Computed values

* chalcopyrite ZnSnSb2, vanadium replacing tin, 1 in 8: DFT-PBEsol (remark: doubtful: the moment doesn't fit the electron count, so bands are partly filled on this k-mesh) cell spin magnetic moment 1.497 μ_B, maximum local spin moment 1.667 μ_B
* FeAuSb4 (P2/m): DFT-r2SCAN cell parameter a 5.383 angstrom, unit-cell edge length b 3.913 angstrom, unit-cell edge length c 6.534 angstrom, ρ 8.928 g cm⁻³, mean nearest-neighbour distance 2.540 angstrom, cell angle beta (conventional cell) 90.37 °
* rhombohedral ordered Cd0.5Hg0.5S(11-20) (R3m, no. 160), 6.2 Å film: HSE06@PBE calculated lowest direct bandgap 2.145 eV
* CoO8Cl2, selenium replacing chlorine in a sheet, 1 in 6: DFT-r2SCAN (remark: doubtful) work function Φ 7.7 eV
* orthorhombic CaPtAl4(110) (Cmcm, no. 63), 12.1 Å film: HISS calculated band gap Eg 0.0 eV
* Cs2MoBr6 (Fm-3m), S substituting for Br, 1 in 24: SevenNet-0 (machine-learned potential) substitutional energy 0.8 eV
* BaMoF6, film with its surfaces parallel to the (11-20) planes, about 11 Å thick (on the ordered crystal's own axes): DFT-PBEsol maximum local spin moment 1.366 μ_B
* Cd4Si3GeP4As4 (P1): SevenNet-l3i5 (machine-learned potential) Voigt–Reuss–Hill shear modulus 22.77 GPa, Young's modulus E in the Hill approximation 60.81 GPa, frequency of the highest optical mode at Γ in the computed cell 424.4 cm⁻¹, ΔH_mix relative to CdSiPAs (Cc) and CdGePAs (Cc) -1.278 meV atom⁻¹, ν (Hill average) 0.336, aggregate compressional wave velocity VP 4.512 km/s